Task: estimate the r2SCAN+SOC result for the (100) face of TaIr2Cu in I4/mmm, No. 139 (slab thickness = 7.9 Å) (remark: doubtful).
Answer: density of states within about 0.2 eV of the Fermi energy 0.638 states/eV per atom

Q: What does TM give for the (11-20) surface of SrRhAs in P63/mmc (4.2 Å film)?
A: The density of states within about 0.2 eV of the Fermi energy is 0.800 states/eV per atom.